Simulation summary

formula, symmetry, case, method, surface oxygen vacancy formation energy [eV]
RhTi23O48, "Cm, #8", element: O, r2SCAN+U, 3.43
CuFe5O9, "P-1, #2", element: O, r2SCAN+U, 0.98
MgMnV2O8, "C2/m, #12", element: O, r2SCAN+U, 0.12
Tl2SrO4, "Pnma, #62", "element: O, face: (1 1 0)", r²SCAN, 0.79
Ba3CrO5, I4/mcm, element: O, r2SCAN+U, 3.47
Fe2Si2O7, "C2/m, #12", element: O, r2SCAN+U, 1.70
Sm2MnScO6, "P2_1/c, #14", "element: O, face: (1 1 -2)", r2SCAN+U, 3.25
MgWO4 (magnesium tungstate), "Cmmm, #65", element: O, r2SCAN+U, 4.35